First-principles data

Compound  Case  Theory  Remark  Result
clean AlN(11-20) surface  neutral Si atom on Al's site, simulation cell of area 1.07 nm²  r²SCAN+rVV10  the reference has a trapped carrier, so it depends on that one's depth  mean length of the Si atom's bonds to the host (in the top atomic layer) 1.77 Å; mean length of the Si atom's bonds to the host (in the second atomic layer) 1.77 Å; mean length of the Si atom's bonds to the host (in the third atomic layer) 1.78 Å; mean length of the Si atom's bonds to the host (in the fifth atomic layer) 1.78 Å
clean InN(11-20) surface  reaction Si (adatom) + In (top layer) → Si (top layer) + In (adatom) (incorporation of an adatom), surface supercell of 1.40 nm²  r²SCAN+rVV10  includes a rearrangement of the surface  mean length of the Si atom's bonds to the host (in the top layer) 1.68 Å
InP(001)-2×2:H  neutral Si atom on P's site, 1 H atom per dimer, A_cell = 1.39 nm²  r²SCAN+rVV10  -  mean length of the Si atom's bonds to the host (in the top atomic layer (a covered site)) 2.53 Å; mean length of the Si atom's bonds to the host (in the top atomic layer (a threefold site next to one anion)) 2.49 Å; mean length of the Si atom's bonds to the host (in the third atomic layer) 2.59 Å; mean length of the Si atom's bonds to the host (in the fifth atomic layer) 2.54 Å; mean length of the Si atom's bonds to the host (in the seventh atomic layer) 2.55 Å; mean length of the Si atom's bonds to the host (in the ninth atomic layer) 2.54 Å
bare Ge(001)-2×1 surface  reaction Si (adatom) + Ge (top layer) → Si (top layer) + Ge (adatom) (incorporation of an adatom), surface supercell of 2.56 nm²  r²SCAN+rVV10  -  mean length of the Si atom's bonds to the host (as an adatom) 2.46 Å; mean length of the Si atom's bonds to the host (in the top layer) 2.46 Å